Q: What does DFT (r2SCAN) give for tetragonal Ba3Cu3Sc4O12 (I4/mcm) (temp. 600 K)?
A: The lattice thermal conductivity is 1.5 W/m·K, the κ_lat without phonon-isotope scattering is 1.5 W/m·K, the κ_lat (grain size 100 nm) is 1.4 W/m·K, the lattice thermal diffusivity αL is 0.53 mm²/s, the constant-volume heat capacity is 2.90 MJ/(m³ K) and the Cv-weighted anharmonic phonon linewidth as % of frequency is 5.6.

Task: estimate the DFT (r2SCAN) result for tetragonal NbN (I41md).
Answer: Kurtz–Perry effective second-harmonic generation coefficient dKP 195 pm/V, d_max for E(2ω) ∥ E(ω) 231 pm/V and Miller coefficient 0.020 pm/V

Task: estimate the r²SCAN+U result for Fe2TiO5 (Cmcm) (remark: without LO-TO splitting).
Answer: ω_max(Γ) 784 1/cm

Q: What does DFT (r2SCAN) give for tetragonal SrCoSi (P4/nmm)?
A: The SC transition temperature (mu star = 0.10) is 0.00 K and the SC transition temperature (mu star = 0.16) is 0.00 K.